Calculated properties

[DFT-r2SCAN] LaYO2(O2) [P21/m]: theoretical density = 5.71 g/cm³, decomposition energy ΔEd (compound minus competing phases) = 25 meV/atom, cohesive energy per atom = 6.38 eV atom⁻¹
[DFT-r2SCAN] (301)-oriented tetragonal Ti4NiCd4 surface [I4/mmm]: work function φ = 4.2 eV
[r2SCAN+rVV10] LuInSe2 [P63/mmc]: theoretical density = 6.93 g/cm³, cohesive energy per atom = 4.60 eV atom⁻¹
[DFT-HSE06] hexagonal Al7C3N3 [P63mc]: calculated band-gap energy = 1.2 eV
[DFT-r2SCAN] monoclinic Ag2In8As7Te3 [C2]: magnetic moment per atom = 0.0 μB per atom
[r2SCAN+U+rVV10] triclinic CuMg(OH)4 [P-1]: G-modulus = 19 GPa, elastic modulus (E) = 48 GPa
[r2SCAN+U] triclinic AlVO4 (aluminum vanadate) [P-1], point defect v(O)⁰, under oxygen-rich conditions: ΔEf = 3.9 eV
[r2SCAN+rVV10] V2O5 [C2/m], (001) surface: ionisation energy I at the semilocal level = 9.81 eV, semi-local DFT electron affinity (EA) = 9.08 eV; vs experimental value: V2O5 (Pmmn): electron affinity = 6.46 eV